We ran r2SCAN on SrPb₃O₆ (R3) and found that its high-frequency dielectric constant is 6.86, its wavenumber of the lowest optical phonon at the Γ point is 84 1/cm, its highest zone-centre vibrational frequency including the LO shift is 600 1/cm and its mean polar phonon frequency is 147 1/cm.

We ran r2SCAN on Ba₃SrN₂F₂ (Cm) and found that its high-frequency dielectric constant is 4.86, its wavenumber of the lowest optical phonon at the Γ point is 62 1/cm, its highest zone-centre vibrational frequency including the LO shift is 452 1/cm and its mean polar phonon frequency is 96 1/cm.